compound, space group, case, functional, remark, net spin magnetization integrated over the cell [μB], largest single-site spin moment (m_max) [μB]
monoclinic MoMnF₅, C2/c, "V_Mn⁰ center, 28 atoms per supercell", vdW-DF-C09, -, 5, 4.523
monoclinic YScGa₂N₄, P2/m, "V_N⁰ center (next to 3 Ga, 1 Sc and 2 Y), 32 atoms per supercell", r2SCAN+D3(BJ), -, 1, 0.109
Sn2Ge3SiN8, Imm2, "Bi substituting for Ge (4-fold site), 1 in 6", HSE12s, doubtful, 0.000, 0.000
orthorhombic AgCu₂PS₄, Pmn2₁, "Pd_Cu center, 25% Pd substitution", rev-vdW-DF2, "doubtful: the moment doesn't fit the electron count, so bands are partly filled on this k-mesh", 0.760, 0.279
monoclinic Ni₂VPO₇, Cm, "Va_O⁰ center (site 1 of 5), 33 atoms per supercell", r2SCAN+rVV10, -, 12, 1.680
monoclinic RbGeBr₂I, P2₁/m, "V_I⁰ center, 30 atoms per supercell", PBEsol, doubtful: it relaxed to a cell whose proportions differ from the given one's by over 8%, 1, 0.327
orthorhombic MnSeO₄, Pnma, "N_O center (2-fold site), 3.12% N substitution", r2SCAN, not the ground state, 39, 4.333
ilmenite-type LiNbO3, R-3, "Sn substituting for Nb, 1 in 8", AM05, -, 0.999, 0.175